First-principles data

Within r2SCAN-L, TiRuNi2Si5 (space group P3m1) is found to have a DOS within ~0.2 eV of EF of 0.303 states/eV per atom.